DFT results

r2SCAN meta-GGA gives a (110)-oriented surface of jadeite (NaAlSi2O6) (space group No. 15) an ionization potential of 7.81 eV.
DD-r2SCANH with spin-orbit coupling predicts that sodium copper telluride (Na3CuTe2) (space group No. 72) has an excess of the least direct gap over the band gap by DD-r2SCANH of 0.00 eV.
r2SCAN meta-GGA predicts that a neutral Nb monovacancy in HfTa2Nb2W12Os2 (space group No. 65) has a change of the net moment by a vacancy of 0.00 μB.
r2SCAN+U gives NiSnSi2O6 (space group No. 15) a calculated least direct gap of 2.80 eV and a calculated band gap with spin-orbit coupling of 2.76 eV.
r2SCAN meta-GGA predicts that a (131)-oriented surface of lutetium nickel silicide (LuNiSi2) (space group No. 63) (no spin) has a surface energy of 1.46 J/m².
r2SCAN meta-GGA gives a magnesium aluminate spinel(311) slab (space group No. 227) (remark: may be polar) a surface energy of 2.04 J/m². In experiments on MgAl2O4 (spinel, Fd-3m), the mean surface energy is 1.8 J/m² (surface enthalpy, average over faces, derived indirectly, oxide melt solution calorimetry).
r2SCAN+rVV10 gives ordered Sn0.125Ge0.75Si0.125 (space group No. 121) a density of 5.14 g/cm³, an energy above competing phases of 26 meV/atom and a cohesive energy of 4.05 eV/atom.
r2SCAN meta-GGA predicts that silver ruthenium oxide (Ag4Ru4O13) (space group No. 216) has a largest atomic moment of 1.27 μB, a magnetisation of 0.18 T, a size of the spin polarisation at Fermi level of 81 % and a lead of parallel spins over the best other order of -38.5 meV per magnetic atom.
r2SCAN+rVV10 predicts that cadmium tin fluoride (CdSnF6) (space group No. 148) has a shear modulus of 18 GPa and a Young's modulus of 44 GPa.
r2SCAN meta-GGA gives a Co2IrP3I5F9(001) slab (space group No. 5) (remark: on (001), next to I and Ir) an energy of H2's fragments side by side in r2SCAN of 0.43 eV.
r2SCAN meta-GGA predicts that intermetallic ErNi6Pt24Pb (space group No. 123) has a formation energy of -0.20 eV per atom.
r2SCAN meta-GGA predicts that Sr3Ca4Zn8Os(CO3)16 (space group No. 148) has a shear modulus of 39 GPa and a Young's modulus of 103 GPa.
r2SCAN meta-GGA predicts that a (120)-oriented surface of cadmium beryllium sulfide (CdBeS2) (space group No. 33) has a surface energy of 0.50 J/m².
r2SCAN meta-GGA predicts that Ac2AsSe (space group No. 227) has a surface energy of the lowest termination of the easiest face of 0.60 J/m² and a work function of the lowest termination of the easiest face of 2.21 eV.
r2SCAN meta-GGA gives the (100) surface of La2Ti2Si2O11 (space group P21/c) a surface energy of 1.18 J/m².
r2SCAN meta-GGA predicts that calcium gold zirconium oxide (CaAu2ZrO4) (space group No. 13) has a calculated band gap of 2.50 eV.